{"formula": "FeB", "case": "thin film exposing the (001) face, t ≈ 7 Å, outermost B atoms replaced with Ga", "xc": "PW91", "mean density of states in a window of roughly ±0.2 eV centred on EF [states/eV per atom]": 0.682, "spin polarization P close to the Fermi level [%]": -29.56, "largest on-site spin moment [Bohr magnetons]": 1.774}
{"formula": "Ni2Pt", "case": "thin film exposing the (001) face, approx. thickness: 12 Å, orientation: {110} (parent cubic basis)", "xc": "DFT-LDA", "mean density of states in a window of roughly ±0.2 eV centred on EF [states/eV per atom]": 1.784, "spin polarization P close to the Fermi level [%]": -57.95, "largest on-site spin moment [Bohr magnetons]": 0.747}